Computed values

Task: estimate the r2SCAN result for an O dangling bond (backed by one Si) with Cl in place of the O near the interface of SiO2 on Si(001) (4.0 Å from interface 1 on the amorphous SiO₂ side) (remark: one site in one model; not checked against measurements).
Answer: passivation reaction energy (negative if exothermic) exchanging atoms with Cl2 molecules and O2 molecules (Fermi level at mid-gap of Si) 0.26 eV

Q: What does r2SCAN+rVV10 give for an O dangling bond (backed by two Hf) with Cl in place of the O near the interface of amorphous HfO2 on monolayer WSe2 (1.1 Å from interface 1 on the amorphous HfO₂ side) (remark: one site in one model; not checked against measurements)?
A: The passivation reaction energy (negative if exothermic) exchanging atoms with Cl2 molecules and O2 molecules (Fermi level at mid-gap of monolayer WSe2) is 1.23 eV.

Task: estimate the r2SCAN result for an O dangling bond (backed by one Si) with Cl in place of the O near the interface of SiO2 on the polar faces of 4H-SiC (d = 3.3 Å into a-SiO₂ from interface 1, 4H-SiC(0001) Si face / a-SiO₂) (remark: one site in one model; not checked against measurements).
Answer: passivation reaction energy (negative if exothermic) exchanging atoms with Cl2 molecules and O2 molecules (Fermi level at mid-gap of 4H-SiC) -0.23 eV